{"compound": "clean TiN(100) surface", "system": "surface Ti atom (bonded to 5 N, and to N of the adsorbate; 0.1 Å below the adsorbate-free surface's top heavy atom) beside intact adsorbed SiMe3(NMe2), surface concentration Γ = 0.86 nm⁻²", "method": "r²SCAN on r²SCAN+rVV10 geometries", "ground-state Bader charge of Ti [e]": 1.85, "final-state partial charge on Ti from Bader analysis, including the charge of the core hole [e]": 1.47}
{"compound": "bare Ru(0001)", "system": "Ti atom (in Cl2Ti; bonded to 2 Cl, and to 4 Ru of the surface) of the adsorbed product of the step TiCl3* → TiCl2* + Cl* (earlier: TiCl4 dissociates at its bond to Cl), coverage 0.99 per nm²", "method": "r²SCAN on r²SCAN+rVV10 geometries", "remark": "the product may have lower forms", "ground-state Bader charge of Ti [e]": 1.45, "final-state partial charge on Ti from Bader analysis, including the charge of the core hole [e]": 1.10, "core-hole-induced increase in the adsorbate's Bader electron count (overestimates CT)": 1.26}
{"compound": "clean C54-TiSi2(001)", "system": "surface Ti atom (bonded to H and 8 Si, and to C and Zn of the adsorbate; 0.1 Å above the adsorbate-free surface's top heavy atom; one of 2 alike) beside intact adsorbed ZnEt2, surface concentration Γ = 0.64 nm⁻²", "method": "r²SCAN on r²SCAN+rVV10 geometries", "remark": "the thin slab distorts; the surface is metastable, as it has a lower form", "ground-state Bader charge of Ti [e]": 1.32, "final-state partial charge on Ti from Bader analysis, including the charge of the core hole [e]": 0.92}
{"compound": "hydroxylated tetragonal SrTiO3(001), SrO-ended, with 3.3 OH that bridge two Sr and 3.3 lattice OH per nm²", "system": "surface Ti atom (bonded to 6 O; 3.6 Å below the surface's top heavy atom; one of 4 alike)", "method": "r²SCAN on r²SCAN+rVV10 geometries", "remark": "the real surface's full reconstruction is left out; the surface is metastable, as it has a lower form", "ground-state Bader charge of Ti [e]": 2.30, "final-state partial charge on Ti from Bader analysis, including the charge of the core hole [e]": 2.08}